orthorhombic Rb₂Hg₃Te₄ (rubidium mercury telluride) (Pbcn, no. 60) by r2SCAN+rVV10 -> electron density-of-states effective mass 0.19 m_0, 300 K effective density of conduction-band states NC 2.1e+18 per cm³, E_CB2 − E_CB1 0.20 eV, hole effective mass 2.1 m_0, mdh* 1.8 m_0, effective DOS Nv (T = 300 K) 6.3e+19 per cm³
monoclinic Ba₃S₄I₂ (C2/c, no. 15) by r2SCAN+rVV10 -> band gap pressure coefficient 1.8 meV/GPa, theoretical band-gap deformation potential dE_g/d ln V -0.06 eV, theoretical direct-gap volume deformation potential aV -0.47 eV, bulk modulus under hydrostatic loading 33.6 GPa
PuPt5 (F-43m) by r2SCAN -> average Bader volume per Pu atom 17.6 Å^3, average Bader volume per Pt atom 17.5 Å^3
tetragonal intermetallic AgAu₁₄Al (P4/mmm, no. 123) by r2SCAN -> average interband ε₂ between 800 and 2500 nm 23